Calculated properties

Formula, Symmetry, System, Theory, Result
carbon ditelluride (CTe2), #136, P = 2 GPa, HSE06+D3, calculated smallest direct gap 1.681 eV
C10H9BrN2O, #2, -, r²SCAN+D4, calculated smallest direct gap 3.279 eV
In4GaSb2As3, #8, -, HSE06, calculated smallest direct gap 0.152 eV
C8H5ClN4, #2, -, r²SCAN+D3(BJ), calculated smallest direct gap 3.009 eV
In2GaAlN4, #44, "ε_biax = +2% in the (001) plane, all other strains zero", PBEsol, calculated smallest direct gap 0.449 eV
AuAl3In2Se8, #81, -, HSE12, calculated smallest direct gap 1.988 eV; median optical transition energy 6.468 eV
Ga3AlSe3S, #156, -0.75% (0001) biaxial strain, HSE06+D3, calculated smallest direct gap 2.461 eV; elastic strain energy 1.263 meV atom⁻¹; average in-plane stress (σxx + σyy)/2 (tensile > 0) -0.996 GPa
Na3AuTe2, #214, constrained to the Ag3AuTe2 lattice, PBEsol, calculated smallest direct gap 1.588 eV
zirconium germanate (ZrGeO4), #12, -, GW (G₀W₀@HSE06), calculated smallest direct gap 6.737 eV; median optical transition energy 12.03 eV
Rb2Na3Br5, #12, uniaxial strain ε = +1% along [001], HSE06, calculated smallest direct gap 5.195 eV
BaLuAgS3, #63, +0.5% (001) biaxial strain, HSE06, calculated smallest direct gap 2.808 eV
BaSeP2O8, #12, -, HSE06, calculated smallest direct gap 4.546 eV
lithium hexafluorostannate (Li2SnF6), #150, +2% (10-10) biaxial strain, GW (G₀W₀@PBEsol), calculated smallest direct gap 9.617 eV
Ag2MgSnS4, #121, -, PBEsol, calculated smallest direct gap 0.416 eV
C7H5P, #7, P = 1.5 GPa, HSE06+D3, calculated smallest direct gap 3.880 eV
Cu3Al2GaSe6, #5, -, r²SCAN+D3(BJ)-ATM, calculated smallest direct gap 1.020 eV
Hg3BeS2Se2, #35, -, TM, calculated smallest direct gap 0.485 eV
W2MoS4Te2, #8, uniaxial strain ε = +1% along [010], HSE06+D3(BJ), calculated smallest direct gap 1.834 eV
Cu4AlGa2BS8, #5, -1% (001) biaxial strain, HSE06, calculated smallest direct gap 2.839 eV
C13H17Br2N5O2Pt, P-1, on the lattice of C13H17Cl2N5O2Pt, HSE06+D3(BJ), calculated smallest direct gap 2.809 eV
Ba3Bi4O9, #155, -, evGW0@r²SCAN, calculated smallest direct gap 2.489 eV
KMgBiI6, #149, P = 3 GPa, SCAN0, calculated smallest direct gap 4.260 eV
C14H30Cl2N4O8, #1, P = 4 GPa, rVV10, calculated smallest direct gap 4.603 eV
KAlSe2, I4/mcm, +2.4% biaxial strain in the (001) plane, HSE06, calculated smallest direct gap 3.903 eV; median optical transition energy 7.218 eV; elastic strain energy 4.542 meV atom⁻¹; average in-plane stress (σxx + σyy)/2 (tensile > 0) 1.114 GPa